First-principles data

compound & symmetry & case & theory & remark & result \\
\hline
β-Ga2O3 & C2/m & vacancy of O, in its lowest form at each charge & r2SCAN meta-GGA & not checked against measurements & trace of the relaxation volume tensor for q = +2, E$_F$ at the VBM 4.7 Å³; trace of the relaxation volume tensor for q = +2, E$_F$ at the CBM 19.1 Å³; change in formation energy per unit tensile biaxial strain in the (001) plane for charge state +2 with the Fermi level at the valence band maximum -26 meV/%; formation energy change per unit tensile strain under [100] uniaxial stress, q = +2, E$_F$ at the valence band maximum 19 meV/% \\
fcc aluminum & - & Cr substitutional (Cr$_{Al}$) & DFT (PBEsol) & this method missed its lab check & relaxation volume ΔV$_{rel}$ -8.8 Å³; dE_f/dε for biaxial strain in the (111) plane, tension positive 50 meV/%; dE_f/dε (uniaxial stress ∥ [100], tensile ε > 0) 14 meV/% \\
NiAl$_3$ & Pnma & Al self-interstitial (Al$_{i}$), having pushed one Ni off its site & r2SCAN meta-GGA & - & relaxation volume in a 192-site supercell 20.2 Å³; separation between the defect atom and its nearest Ni neighbour 2.42 Å \\
wurtzite aluminum nitride & - & Si substitutional on Al (Si$_{Al}$), in its lowest form at each charge & r2SCAN meta-GGA & not checked against measurements & trace of the relaxation volume tensor for q = +1, E$_F$ at the VBM -3.2 Å³; trace of the relaxation volume tensor for q = +1, E$_F$ at the CBM 3.5 Å³; change in formation energy per unit tensile biaxial strain in the (001) plane for charge state +1 with the Fermi level at the valence band maximum 172 meV/%; formation energy change per unit tensile strain under [100] uniaxial stress, q = +1, E$_F$ at the valence band maximum 61 meV/% \\
monoclinic hafnium oxide & - & pair made of a Ti substitutional on Hf and a F interstitial (Ti$_{Hf}$–F$_{i}$), in its lowest form at each charge & r2SCAN meta-GGA & the pair may not be bound; not checked against measurements & trace of the relaxation volume tensor for q = -3, E$_F$ at the VBM 8.3 Å³; trace of the relaxation volume tensor for q = -3, E$_F$ at the CBM 5.7 Å³ \\
pentatitanium trisilicide & P6$_3$/mcm & N substitutional on Si (N$_{Si}$) & r2SCAN meta-GGA & - & relaxation volume in a 192-site supercell -9.3 Å³; separation between the defect atom and its nearest Ti neighbour 2.01 Å; off-center displacement of the N defect atom 0.64 Å \\
HfZrO4 & Pc & Co on Hf's site, an ordered alloy, in its lowest form at each charge & HSE06 hybrid DFT & not checked against measurements & trace of the relaxation volume tensor for q = -1, E$_F$ at the VBM -0.8 Å³; trace of the relaxation volume tensor for q = -1, E$_F$ at the CBM -2.5 Å³ \\
zinc-blende gallium arsenide & - & N substitutional on As (N$_{As}$), in its lowest form at each charge & HSE06 hybrid DFT & - & relaxation volume ΔV$_{rel}$ of the 0 charge state -30.4 Å³; strain derivative of the formation energy in charge state 0 under tensile biaxial strain in the (001) plane 157 meV/%; ∂E$_{form}$/∂ε for [110] uniaxial loading with free lateral relaxation, tensile strain positive, charge 0 77 meV/% \\
theta-alumina & - & pair made of a Mg substitutional on Al and a vacant Al site (Mg$_{Al}$–Va$_{Al}$), in the lowest form on its migration path & DFT (PBEsol) & a rival form or path lies close; the pair may not be bound; not checked against measurements & trace of the relaxation volume tensor for q = -4, E$_F$ at the VBM 4.9 Å³; trace of the relaxation volume tensor for q = -4, E$_F$ at the CBM -23.9 Å³ \\
cubic yttrium oxide & Ia$\bar{3}$ & Sn substitutional on Y (Sn$_{Y}$), in its lowest form at each charge & HSE06 hybrid DFT & not checked against measurements & trace of the relaxation volume tensor for q = +1, E$_F$ at the VBM -8.1 Å³; trace of the relaxation volume tensor for q = +1, E$_F$ at the CBM -3.4 Å³; change in formation energy per unit tensile biaxial strain in the (001) plane for charge state +1 with the Fermi level at the valence band maximum 77 meV/%; rate of change of the formation energy with uniaxial-stress tensile strain along [110], q = +1, Fermi energy at the valence band edge, lowest value over orientations 21 meV/%; upper limit over orientations of the formation energy vs. tensile strain slope, uniaxial stress along [110], charge +1, Fermi energy at the valence band edge 41 meV/% \\
tetragonal rutile tin dioxide & - & pair made of a F substitutional on O and a vacant Sn site (F$_{O}$–Va$_{Sn}$), in its lowest form at each charge & DD-r2SCAN & not checked against measurements & trace of the relaxation volume tensor for q = -3, E$_F$ at the VBM 8.4 Å³; trace of the relaxation volume tensor for q = -3, E$_F$ at the CBM -17.5 Å³; change in formation energy per unit tensile biaxial strain in the (001) plane for charge state -3 with the Fermi level at the valence band maximum -202 meV/%; formation energy change per unit tensile strain under [100] uniaxial stress, q = -3, E$_F$ at the valence band maximum -40 meV/% \\
diamond cubic silicon & - & pair made of a Ga substitutional and a Na interstitial (Ga$_{Si}$–Na$_{i}$), in its lowest form at each charge & DD-r2SCAN & - & relaxation volume ΔV$_{rel}$ of the 0 charge state 16.8 Å³; strain derivative of the formation energy in charge state 0 under tensile biaxial strain in the (001) plane -131 meV/%; minimum ∂E$_{form}$/∂ε over orientations, uniaxial tension along [110] with lateral relaxation, charge state 0 -63 meV/%; rate of change of the formation energy with uniaxial-stress tensile strain along [110], q = 0, highest value over orientations -60 meV/% \\